Formula & System & Theory & Remark & Energy barrier for hopping into an adjacent Zr vacancy [eV] \\
\hline
Y substituted at the Zr position in non-crystalline Zr41Si11N48 & averaged over the different sites & PBEsol on r²SCAN geometries & not checked against measurements; a learned potential made the glass; some hops don't start from their lowest state; sites were chosen for an easy hop of the host's atom & 1.45 \\